First-principles data

Compound & Symmetry & Theory & Result \\
\hline
WFeRuZn & #216 & r²SCAN & Fermi-level DOS projected onto W 5d orbitals (per eV per W atom) 0.25; Fermi-level DOS projected onto Fe 3d orbitals (per eV per Fe atom) 1.18; Fermi-level DOS projected onto Ru 4d orbitals (per eV per Ru atom) 0.53; Fermi-level DOS projected onto Zn 3d orbitals (per eV per Zn atom) 0.019 \\
Y2BiTeO8 & Cmmm & r²SCAN & average volume per atom 14 A^3/atom \\
NaUO2(BO3) & Pbcm & r²SCAN & energy separation between the two highest valence bands 0.00 eV \\
Nb$_{3}$Se$_{5}$ & #1 & r²SCAN & product of resistivity and electron mean free path along the least favourable axis 561 ×10⁻¹⁶ Ω m² \\